Simulation summary

According to r2SCAN+DMFT at 600 K, paramagnetic, with an assumed rate for phonons, orthorhombic RuCaO3 (Pnma, No. 62) has an electrical resistivity at 600 K from dynamical mean-field theory of 264 uOhm cm. According to r2SCAN+DMFT at 600 K with a fixed double counting, paramagnetic, with an assumed rate for phonons, rhombohedral Co15Mn2La2 (R-3m, No. 166) has an electrical resistivity at 600 K from dynamical mean-field theory of 84 uOhm cm and a thermopower at 600 K from DMFT of 0.1 μV K⁻¹. At the r2SCAN+DMFT at 600 K with a fixed double counting, paramagnetic, with an assumed rate for phonons level, Mo3Fe3C (Fd-3m) shows an electrical resistivity at 600 K from dynamical mean-field theory of 78 uOhm cm. At the r2SCAN+DMFT at 600 K with a fixed double counting, paramagnetic, with an assumed rate for phonons level, orthorhombic CoMnSi shows an electrical resistivity at 600 K from dynamical mean-field theory of 194 uOhm cm and a paramagnetic-state thermoelectric power at 600 K from dynamical mean-field theory of -14 μV K⁻¹.